{"formula": "wurtzite Al0.67Sc0.33N with Mg on 8.33% of the cation sites and Ti on 8.33% of the cation sites", "case": "stress-free, one quasi-random Al24Sc16Ti4Mg4N48 cell", "xc": "r²SCAN+rVV10", "remark": "this method missed its lab check; functionals disagree widely", "kt² [%]": 35.1}
{"formula": "reaction NbH3Cp2(g) + 2 SiHCl3(g) + 11/6 H2(g) → NbSi2(s) + CpH(g) + 5/3 CH3CCH(g) + 6 HCl(g)", "xc": "ωB97M(2) with measured sublimation enthalpies and rev-vdW-DF2's formation energy of the solid", "remark": "the same calculation in ωB97M-V missed its lab check", "ΔH(298 K) of reaction [eV]": 5.82}